Crystal, Space group, Method, Lattice constant a [Å], Lattice constant b [Å], Lattice constant c [Å], Density [g/cm³], Mean distance to the nearest neighbour [Å], Shortest distance between two atoms [Å]
MgNiSn2, Cmmm, r²SCAN, 4.600, 11.93, 3.078, 6.297, 2.626, 2.579